crystal & space group & system & functional & remark & result \\
\hline
ordered Hf0.5Zr0.5O2 & Pc & W_Hf-V_Zr, polar orthorhombic phase, Hf and Zr in alternate (001) planes, charge -1, spin 1/2, about C1 symmetry, nucleus: Zr with 7 O at 2.04 to 2.31 Å, 3.22 Å from the atom with the most spin & PBEsol on HSE06 geometries & this charge is never the stable one; the sign means little, as η is near 1 & e²qQ/h (⁹¹Zr) 15.8 MHz \\
monoclinic ZrO2 & P21/c & Nb on Zr's site next to a vacancy of O, charge 0, spin 1/2, on the O site with 4 Zr at a mean 2.21 Å, about C1 symmetry, nucleus: Zr with 7 O at 2.05 to 2.28 Å, 3.41 Å from the atom with the most spin & HSE06 & not checked against measurements & e²qQ/h (⁹¹Zr) -23.6 MHz; electric field gradient asymmetry parameter 0.28 \\